amorphous InGaZnO4, O atom (bonded to 1 In and 2 Ga; 3.30 Å from the defect) at an O vacancy holding one H (charge +1; as H on metal; the missing O was bonded to 3 In and 1 Ga; nearest metals In at 2.2 Å, Ga at 2.3 Å, In at 2.3 Å, In at 2.7 Å and Ga at 3.6 Å)
functional: HSE06 on r²SCAN geometries
remark: such values missed their lab check; a learned potential made the glass
NQCC C_Q for ¹⁷O: 5.12 MHz